First-principles data

The reaction RuO4 → RuO3* + O* at a full inhibitor layer of N,N-dimethylaniline (bound by PhNMe2 → C8H10N* + ½ H2; 1.9 per nm²), less one molecule per cell, on pristine Ru(0001) (surface cell area 1.57 nm²) was studied in r²SCAN+rVV10 (remark: not checked against measurements), where its ΔE$_{r}$ for forming the adsorbed products from the non-interacting reactants equals -5.82 eV.